DFT results

We ran TPSS on PtLi3 (Pmmm) and found that its calculated band gap is 0.00 eV.